DFT results

the gas-phase dissociative ionization e⁻ + SiF4(PMe3) → SiF4 + PMe3⁺ + 2 e⁻ | ωB97M-V//ωB97X-D3(BJ) (remark: not checked against measurements) | thermochemical reaction threshold ΔE(0 K) 7.99 eV
monoclinic ZrO2, substitutional As impurity at the O site (AsO), charge +2, spin 1/2, on the O site with 3 Zr at a mean 2.09 Å, about C1 symmetry, nucleus: Zr with 6 O at 2.03 to 2.34 Å and 1 As at 2.86 Å, 2.86 Å from the atom with the most spin | PBEsol on HSE06 geometries (remark: this charge is never the stable one) | ⁹¹Zr nuclear quadrupole coupling constant (NQCC) -40.8 MHz | ∫(ρ↑ − ρ↓) dV over the atom's Voronoi cell 0.101 electrons
Si substituting for Al at the Σ3 (112)[1-10] symmetric tilt grain boundary in CsCl-type NiAl, solute concentration per unit boundary area: 4.98 nm⁻² | r2SCAN + Landauer transport (remark: this method missed its lab check on pure metals' clean boundaries; may not be converged) | solute-induced increase in specific grain boundary resistance 0.096 fΩ m² | AR 0.387 fΩ m² | mean probability of electron backscattering at the interface 28.8 % | Landauer conductance per unit area 0.7447 ×10¹⁵ S/m²
AlN(0001) with every outermost Al atom capped, 75% by NH2 and 25% by NH3, reaction N-H* + MoO2Cl2 → N-MoO2Cl* + HCl, cell footprint 1.00 nm², gas pressure set to 10 Pa | transition-state theory on rev-vdW-DF2//r2SCAN+rVV10 (remark: this method missed its lab check on sticking probabilities; a higher saddle may lie on the way; a lower path may exist; includes a surface proton's move; other bonds change too; the adsorbed by-product has given its proton to another atom; the polar slab has an unscreened field; the saddle may be that of another motion) | log10 of the site-normalised net rate (s⁻¹) at 150 °C, parallel reactions not considered -3.1 | log10 of the site-normalised net rate (s⁻¹) at 250 °C, parallel reactions not considered -2.9 | log10 of the site-normalised net rate (s⁻¹) at 350 °C, parallel reactions not considered -2.7 | log10 of the site-normalised net rate (s⁻¹) at 450 °C, parallel reactions not considered -2.6
C1 Si1 (#186), polytype 4H, shear plane (10-10), shear direction [0001], other σ_ij = 0 | DFT-r2SCAN | ε_⊥ (normal to the slip plane) at shear strain γ = 1.4% 0.0 % | ε_⊥ (normal to the slip plane) at shear strain γ = 3.5% 0.0 % | ε_⊥ (normal to the slip plane) at shear strain γ = 7% -0.1 % | ε_⊥ (normal to the slip plane) at shear strain γ = 10.5% -0.3 % | ε_⊥ (normal to the slip plane) at shear strain γ = 14% -0.6 % | ε_⊥ (normal to the slip plane) at shear strain γ = 17.5% -0.9 %
product complex of the gas-phase protolysis RuCp2 + HI → RuCpI + CpH, singlet state | r2SCAN-D4//ωB97X-D3(BJ) (remark: not checked against measurements) | H(298 K) − ΣH(free reactants, 298 K) 4.5 kJ mol⁻¹
intermediate in the aqueous cleavage of the Si-O bond of Si(NHSiH3)2(OH)-OSiH3 (a cluster model of silicon oxynitride) by OH⁻, 3 further explicit waters, etchant at 1 mol/L, associative path; at this point: adduct | ωB97M-V/SMD//B3LYP-D4 | Wiberg bond index of the Si–O bond to the leaving group 0.49 | charge of the central Si in Knizia's intrinsic atomic orbital scheme 1.76 e | intrinsic atomic orbital (IAO) charge of the departing oxygen -1.02 e
Ge(110):H, reaction Ge2H6(g) + H* → GeH3* + GeH4(g) (exchange with a surface group; the molecule's Ge atom gives one of its own H atoms to the leaving group, and takes the surface's) at a surface Ge atom, 1.36 nm² surface cell | rev-vdW-DF2//r2SCAN+rVV10 (remark: not checked against measurements) | pre-reaction adsorption energy, negative when bound -0.23 eV | reaction energy after desorption of the gaseous product, relative to the separated reactants -0.23 eV | E(adsorbed products) − E(separated reactants), before desorption -0.37 eV | energy of desorption of the gaseous product 0.14 eV
(01-12) surface of α-AlF3 at its pentacoordinate site, reaction Al* + 3 F* + 3 Zn(C2H5)2(g) → Al vacancy + Al(C2H5)3(g) + 3 ZnF(C2H5)(g) at a top Al atom (originally bonded to 5 F), 1.92 nm² surface cell | HSE06-D3(BJ)//r2SCAN+rVV10 (remark: r2SCAN+rVV10 missed its lab check on which materials etch) | energy of the overall reaction per atom removed 7.45 eV
bare Ir(111), surface Ir atom (bonded to H and 9 Ir, and to C of the adsorbate; 0.1 Å above the adsorbate-free surface's top heavy atom) beside intact adsorbed (1,3-cyclohexadiene)(methylcyclopentadienyl)iridium, coverage 0.98 per nm² | r2SCAN on r2SCAN+rVV10 geometries (remark: partly dissociated, with a bond stretched by over 18%) | initial-state Bader charge of Ir (no core hole) -0.02 e | net Bader charge of the core-ionized iridium atom, core-hole charge included -0.17 e
aqueous Si(OSiH3)2(OCH3)-OSiH3 + HF reaction (Si–O cleavage, SiO2 cluster model), associative attack at 1 molar etchant, with 3 more water molecules included explicitly | ωB97M-V/SMD//B3LYP-D4 (remark: this method missed its lab check) | gas-phase electronic energy component of the Gibbs free energy of activation at 25 °C 6.3 kJ mol⁻¹ | implicit-solvent correction to the activation free energy at 25 °C -5.9 kJ mol⁻¹ | ZPE contribution to ΔG‡ at 25 °C 6.8 kJ mol⁻¹ | thermal enthalpy contribution to the Gibbs free energy of activation at 25 °C -3.4 kJ mol⁻¹ | −TΔS contribution to ΔG‡ at 25 °C 61.6 kJ mol⁻¹
Pca2₁ ZrO2 with 6.25% Ti on the cation sites, Zr30Ti2O64 SQS (one configuration), (001) film strained biaxially by -1%, collective polarization reversal, o-t-o path | r2SCAN+rVV10 | average anion displacement during polarization switching, measured against the cations 0.589 angstrom | path-averaged dynamical charge of the anion -2.01 e
Si–O bond cleavage in Si(OSiH3)3-OH (a cluster model of SiO2) by aqueous NH2OH attacking through its O atom, associative attack at 1 molar etchant, with 3 more water molecules included explicitly | LC-ωPBE-D3(BJ)/SMD//B3LYP-D4 (remark: this method missed its lab check; the change with temperature is unreliable) | log10(k_Eyring/s⁻¹) per bond at 80 °C with 1 mol/L etchant -1.1
hydroxylated α-cristobalite SiO2(101) (4.9 OH/nm², single silanols), etch step (*O)SiF3 + CF2(g) → SiF3-CF2-*O (CF2 inserting into the Si-O back bond; once the site has reacted with 2 HF), 1.63 nm² surface cell | r2SCAN+rVV10 (remark: not checked against measurements) | initial-state adsorption energy E_ad (negative for binding) -0.41 eV | E(product) − E(separated reactants) -0.89 eV | product energy relative to the separated reactants at the best site found -1.07 eV
BN (F-43m), As on N's site, charge +2, no free-carrier scattering | r2SCAN + T-matrix and Boltzmann transport (remark: this method missed its lab check on dopants that give free carriers; the defect's scattering is probably a little low; rough, as its electronic state depends on the k-points; the force constants are rough) | defect concentration at which κ_latt(300 K) is 10% below its defect-free value 1.6e+18 cm^-3 | defect concentration at which κ_latt(300 K) is 50% below its defect-free value 2.7e+19 cm^-3
adsorbed Al(CH3) on the (0001) surface of cobalt, surface cell area 0.85 nm² | rev-vdW-DF2 (remark: not checked against measurements) | ΔE_f per adsorbate at 1.2 nm^-2 vs. Al(s), CH4(g), H2(g), mean -0.65 eV | ΔE_f per adsorbate at 3.5 nm^-2 vs. Al(s), CH4(g), H2(g), mean -0.72 eV | ΔE_f per adsorbate at 4.7 nm^-2 vs. Al(s), CH4(g), H2(g), mean -0.74 eV | ΔE_f per adsorbate at 5.9 nm^-2 vs. Al(s), CH4(g), H2(g), mean -0.74 eV | ΔE_f per adsorbate at 7.1 nm^-2 vs. Al(s), CH4(g), H2(g), mean -0.75 eV | ΔE_f per adsorbate at 8.2 nm^-2 vs. Al(s), CH4(g), H2(g), mean -0.69 eV
Cu (#225), Sn solute atom at the (111) surface, unreconstructed stepped (332) slab, type-B close-packed step edge with a triangular microfacet, terraces 11.7 Å across, terrace-adsorbed Sn in the fcc hollow position, 7.6 Å of step per adatom | DFT-PBEsol | height h above the ideal (unrelaxed) terrace 2.02 angstrom | shortest Sn-Cu interatomic distance 2.56 angstrom
polar orthorhombic (Pca21) ZrO2 with Sr on 3.12% of the cation sites and compensating vacancies on 1.56% of the O sites, (001) film at -1% biaxial strain, one quasi-random Zr31SrO63 cell, single domain, axis 1 the long one and 3 along the polarization as counted from fluorite | r2SCAN+rVV10 | clamped-ion piezoelectric coefficient e33 0.63 C/m² | ionic contribution to the piezoelectric coefficient e33 -1.95 C/m² | clamped-ion elastic stiffness C33 418 GPa
clean Ge(001)-(2×1), reaction Sn (adatom) + Ge (top layer) → Sn (top layer) + Ge (adatom) (an adatom's exchange into the top layer), 2.56 nm² surface cell | RPBE//r2SCAN+rVV10 (remark: not checked against measurements) | reaction energy 0.33 eV | reaction energy into the product at the optimal site identified 0.14 eV
excess Be atom in non-crystalline Al2O3, E_F at midgap | DD-PBE0 on r2SCAN geometries (remark: not checked against measurements; a learned potential made the glass) | q of the most stable charge state 2 e
gas-phase reaction [Zn(NEtMe)2]2 → 2 Zn(NEtMe)2 | r2SCAN-D4//PBE0-D3(BJ) (remark: not checked against measurements) | Δ_dissH(298 K) 158.6 kJ mol⁻¹
pair of neutral C and Sb atoms in vacuum, lowest state found, E(AB) − E(A) − E(B) | scalar-relativistic Hartree-Fock (remark: not checked against measurements) | potential energy of interaction with the atoms 0.5 Å apart 666.8 eV | potential energy of interaction with the atoms 0.6 Å apart 380.0 eV | potential energy of interaction with the atoms 0.7 Å apart 225.7 eV | potential energy of interaction with the atoms 0.8 Å apart 140.4 eV | potential energy of interaction with the atoms 0.9 Å apart 90.52 eV | potential energy of interaction with the atoms 1 Å apart 59.23 eV
amorphous InGaZnO4 quenched at 3 K/ps, O atom (neighbours Ga at 1.82 Å (which has 4 O), Ga at 1.86 Å (4 O), In at 2.23 Å (6 O)), pristine structure from quench run 4, 1 eV line broadening, absolute energy scale set by the measured peak of ZnO | LAK with a full core hole on r2SCAN geometries (remark: not checked against measurements; a learned potential made the glass) | O K-edge absorption intensity at the top of peak 1 of 4 (as a cross section) 0.85 Mb | O K-edge absorption cross section at the 2nd of 4 peaks 0.86 Mb | O K-edge absorption cross section at the 3rd of 4 peaks 0.87 Mb | σ_peak (O K-edge, peak 4 of 4) 0.35 Mb
interstitial H in a non-crystalline In-Ga-Zn mixed oxide (In:Ga:Zn = 1:4:1 by moles of metal), averaged across sites | DD-PBE0 + transition-state theory with r2SCAN prefactors (remark: a learned potential made the glass; not checked against measurements) | log10 proton hopping rate [s⁻¹], lowest-E_a jump to a neighboring O, charge +1, 100 °C 4.5 | log10 proton hopping rate [s⁻¹], lowest-E_a jump to a neighboring O, charge +1, 250 °C 6.9 | log10 proton hopping rate [s⁻¹], lowest-E_a jump to a neighboring O, charge +1, 400 °C 8.3